formula	system	functional	remark	result
a-InGaZnO₄ at a low density of 5.53 g/cm³	O atom (bonded to 2 Ga and 1 Zn; 3.41 Å from the defect) at interstitial H (charge -1; as a hydroxyl; nearest metals Zn at 2.3 Å, In at 2.5 Å, In at 2.6 Å, In at 3.0 Å and Ga at 3.5 Å)	LAK on r2SCAN geometries	such values missed their lab check; a learned potential made the glass; metals trap two of the electrons, and in HSE06 such forms are almost never as stable as charge +1; includes a lasting rearrangement of the glass	nuclear quadrupole coupling constant C_Q of ¹⁷O 4.79 MHz
gas-phase reaction SrEt2 → SrEt + Et	-	a collision-limit estimate on r2SCAN-D4//PBE0-D3(BJ)	not checked against measurements	upper bound on log10(k∞/s⁻¹) at 200 °C 1.4; upper bound on log10(k∞/s⁻¹) at 300 °C 4.4; upper bound on log10(k∞/s⁻¹) at 400 °C 6.6
(111) face of copper with one arsenic atom incorporated substitutionally in its first atomic layer	-	r2SCAN+rVV10 on rescaled rev-vdW-DF2 geometries	the same calculation in rev-vdW-DF2 missed its lab check on pure metals	formation energy of substitutional As at the Cu site relative to AsH₃(g) − 3/2 H₂(g) and Cu(s) -1.67 eV; segregation energy E_seg with respect to the same type of site at a depth of 4.1 Å (negative if this site is favoured) -1.31 eV
dissociative attachment process e + ZrCl₄(AsH₃) → Cl⁻ + ZrCl₃(AsH₃) in the gas phase	-	r2SCAN-D4//ωB97X-D3(BJ)	not checked against measurements	thermochemical threshold E_th(0 K) 1.20 eV